| formula | symmetry | case | functional | remark | result |
|---|---|---|---|---|---|
| B2 ScCu | No. 221 | - | r2SCAN meta-GGA | not checked against measurements | Sc s contribution to the projected density of states at the Fermi level 4 %; Sc-p fraction of the projected DOS at the Fermi energy 8 %; PDOS_Sc-d(E<sub>F</sub>)/ΣPDOS(E<sub>F</sub>) 59 %; Cu s contribution to the projected density of states at the Fermi level 3 %; Cu-p fraction of the projected DOS at the Fermi energy 16 %; PDOS_Cu-d(E<sub>F</sub>)/ΣPDOS(E<sub>F</sub>) 9 % |
| Heusler LiRhGa<sub>2</sub> | - | - | r2SCAN meta-GGA | not checked against measurements | Li s contribution to the projected density of states at the Fermi level 1 %; Li-p fraction of the projected DOS at the Fermi energy 1 %; Rh s contribution to the projected density of states at the Fermi level 2 %; Rh-p fraction of the projected DOS at the Fermi energy 2 %; PDOS_Rh-d(E<sub>F</sub>)/ΣPDOS(E<sub>F</sub>) 38 %; Ga s contribution to the projected density of states at the Fermi level 7 % |
| C54 TiSi<sub>2</sub> | - | a shortest, b intermediate, c longest | r2SCAN meta-GGA | not checked against measurements | Ti-p fraction of the projected DOS at the Fermi energy 1 %; PDOS_Ti-d(E<sub>F</sub>)/ΣPDOS(E<sub>F</sub>) 70 %; Si s contribution to the projected density of states at the Fermi level 3 %; Si-p fraction of the projected DOS at the Fermi energy 23 %; PDOS_Si-d(E<sub>F</sub>)/ΣPDOS(E<sub>F</sub>) 3 % |
| D022 Al<sub>3</sub>Nb | - | TiAl3 prototype, Pearson symbol tI8 | r2SCAN meta-GGA | not checked against measurements | Al-p fraction of the projected DOS at the Fermi energy 10 %; PDOS_Al-d(E<sub>F</sub>)/ΣPDOS(E<sub>F</sub>) 4 %; PDOS_Nb-d(E<sub>F</sub>)/ΣPDOS(E<sub>F</sub>) 84 % |
| Ca<sub>2</sub>MgPt<sub>2</sub> | No. 71 | - | r2SCAN meta-GGA | not checked against measurements | Pt-p fraction of the projected DOS at the Fermi energy 11 %; PDOS_Pt-d(E<sub>F</sub>)/ΣPDOS(E<sub>F</sub>) 14 % |
| CaCu5-type LaCu<sub>5</sub> | - | - | r2SCAN meta-GGA | not checked against measurements | PDOS_Cu-d(E<sub>F</sub>)/ΣPDOS(E<sub>F</sub>) 25 % |
| Ni<sub>3</sub>Sn | No. 59 | a < b setting | r2SCAN meta-GGA | not checked against measurements | Ni s contribution to the projected density of states at the Fermi level 4 %; Ni-p fraction of the projected DOS at the Fermi energy 2 %; PDOS_Ni-d(E<sub>F</sub>)/ΣPDOS(E<sub>F</sub>) 82 %; Sn s contribution to the projected density of states at the Fermi level 2 %; Sn-p fraction of the projected DOS at the Fermi energy 10 % |